DFT results

LaNi2PN (Cmcm)
functional: HSE06
average DOS within approximately ±0.4 eV of the Fermi level: 0.394 states/eV per atom

orthorhombic Nb$_2$SSeTi$_2$ (Imma, orthorhombic), +2.25% shear strain between [010] and [001]
functional: HSE12s
average DOS within approximately ±0.4 eV of the Fermi level: 0.465 states/eV per atom

monoclinic Ni$_{10}$SnSi (nickel tin silicide) (C2/m, monoclinic)
functional: r²SCAN+SOC
average DOS within approximately ±0.4 eV of the Fermi level: 0.900 states/eV per atom
highest spin moment of any atom: 0.445 Bohr magnetons
largest magnitude of the atomic orbital moment μ$_L$: 0.027 Bohr magnetons

orthorhombic intermetallic Ca$_2$Pt$_5$AuAl$_4$ (Cmmm, orthorhombic), +0.75% uniaxial strain along [001]
functional: HSE12
remark: doubtful
average DOS within approximately ±0.4 eV of the Fermi level: 0.235 states/eV per atom

orthorhombic intermetallic ZrMn$_2$Co$_2$Cu (Imm2, orthorhombic)
functional: AM05
remark: not the ground state
average DOS within approximately ±0.4 eV of the Fermi level: 1.220 states/eV per atom
electron spin polarization in an energy window around E$_F$: 8.14 %
highest spin moment of any atom: 1.208 Bohr magnetons

Sc4Co (P-1)
functional: LDA
average DOS within approximately ±0.4 eV of the Fermi level: 1.245 states/eV per atom

cubic intermetallic ScPdCu$_4$ (F$\bar{4}$3m, cubic)
functional: AM05
average DOS within approximately ±0.4 eV of the Fermi level: 0.536 states/eV per atom

trigonal AsP$_3$ (P$\bar{3}$m1, trigonal)
functional: r²SCAN+D3(BJ)
average DOS within approximately ±0.4 eV of the Fermi level: 0.087 states/eV per atom
ω$_{max}$(Γ) of the simulation cell: 497.4 cm-1
enthalpy of mixing ΔH$_{mix}$ with respect to pure P$\bar{3}$m1 phosphorus and P$\bar{3}$m1 arsenic: 15.67 meV/atom

triclinic AsGa$_4$In$_2$N$_3$Sb$_2$ (P1, triclinic)
functional: TASK
average DOS within approximately ±0.4 eV of the Fermi level: 0.055 states/eV per atom

orthorhombic intermetallic HfPtNiZn (Imm2, orthorhombic)
functional: HSE06
average DOS within approximately ±0.4 eV of the Fermi level: 0.453 states/eV per atom

CuO (P42/mmc)
functional: r²SCAN+D4
average DOS within approximately ±0.4 eV of the Fermi level: 0.567 states/eV per atom

orthorhombic As$_2$La$_4$Ni$_4$PSb (Imm2, orthorhombic)
functional: optB86b-vdW
average DOS within approximately ±0.4 eV of the Fermi level: 0.576 states/eV per atom

hcp Mg (P63/mmc)
functional: SCAN+rVV10
average DOS within approximately ±0.4 eV of the Fermi level: 0.350 states/eV per atom

Sc9Hf2Zr (Immm), -1.5% uniaxial strain along [010]
functional: PBEsol
average DOS within approximately ±0.4 eV of the Fermi level: 1.468 states/eV per atom
E$_{strain}$: 0.537 meV/atom
uniaxial normal stress (compression negative): -0.807 GPa

monoclinic B$_3$CNb$_3$Ta (Cm, monoclinic)
functional: PBEsol
average DOS within approximately ±0.4 eV of the Fermi level: 0.323 states/eV per atom
G$_{VRH}$: 184.0 GPa
VRH-averaged elastic modulus E: 456.1 GPa
ω$_{max}$(Γ) of the simulation cell: 643.3 cm-1
Hill-averaged Poisson ratio: 0.240
isotropic aggregate V$_P$: 7.499 km/s

monoclinic InGa$_2$As$_3$ (indium gallium arsenide) (C2/m, monoclinic), on the lattice of InGa2P3
functional: PBEsol
average DOS within approximately ±0.4 eV of the Fermi level: 0.060 states/eV per atom

Fe6CoNi3 (Amm2)
functional: PBEsol
average DOS within approximately ±0.4 eV of the Fermi level: 1.175 states/eV per atom
electron spin polarization in an energy window around E$_F$: 1.18 %
G$_{VRH}$: 78.32 GPa
VRH-averaged elastic modulus E: 206.5 GPa
ω$_{max}$(Γ) of the simulation cell: 324.8 cm-1
highest spin moment of any atom: 2.473 Bohr magnetons

orthorhombic intermetallic Ni$_3$Pd$_3$In$_2$Sn$_4$ (Imm2, orthorhombic)
functional: r²SCAN+rVV10
average DOS within approximately ±0.4 eV of the Fermi level: 0.367 states/eV per atom
energy of mixing ΔE$_{mix}$ (reference states: Ni$_3$InSn$_2$ and Pd$_3$InSn$_2$, both in space group P6/mmm): 28.12 meV/atom

NbVRh2Pt2Zn2 (C222)
functional: r²SCAN+D3(BJ)-ATM
average DOS within approximately ±0.4 eV of the Fermi level: 0.456 states/eV per atom
electron spin polarization in an energy window around E$_F$: 25.31 %
highest spin moment of any atom: 1.104 Bohr magnetons
energy of mixing ΔE$_{mix}$ (reference states: NbRhPtZn and VRhPtZn, both in space group I$\bar{4}$m2): 0.001 meV/atom

Lu3ScB8 (P6/mmm), +1% biaxial strain in the (11-20) plane
functional: vdW-DF-cx
average DOS within approximately ±0.4 eV of the Fermi level: 0.297 states/eV per atom

monoclinic HfPtSe$_2$Te$_2$ (Cm, monoclinic)
functional: rVV10
average DOS within approximately ±0.4 eV of the Fermi level: 0.240 states/eV per atom

Ta4Pt (I4/m)
functional: OFR2
average DOS within approximately ±0.4 eV of the Fermi level: 0.751 states/eV per atom

Ta2MoCN2 (Ama2)
functional: HSE06
average DOS within approximately ±0.4 eV of the Fermi level: 0.147 states/eV per atom

tetragonal intermetallic Hf$_3$TiPd$_2$ (P4mm, tetragonal)
functional: r2SCAN
average DOS within approximately ±0.4 eV of the Fermi level: 0.659 states/eV per atom